First-principles data

Crystal	Space group	System	Theory	Remark	Distance between thallium and its closest atom in the bulk, charge -1 [Å]	net charge on the thallium atom from Löwdin population analysis, for the bulk defect with total charge -1 [e]
Si	Fd-3m	Tl on Si's site at the Lomer edge dislocation, Burgers vector 1/2⟨110⟩, line along ⟨110⟩, glide plane (001), core structure: 5/7 ring, one defect per 15.4 Å of line	r²SCAN	the crystal between the cell's cores is strongly sheared	2.53	-0.22